low-density amorphous structure of InGaZnO₄ at 4.75 grams per cubic centimetre, O atom (bonded to 2 In and 2 Zn at 1.98 to 2.20 Å), quenched sample no. 2, free of defects by LAK on r2SCAN geometries (remark: such values missed their lab check; a learned potential made the glass) → ¹⁷O quadrupolar coupling constant C_Q -2.34 MHz